compound; space group; functional; nearest neighbours (V–Ru) [Å]; nearest neighbours (V–Pd) [Å]
VRuPd; Cmc21; DFT-r2SCAN; 2.47; 2.64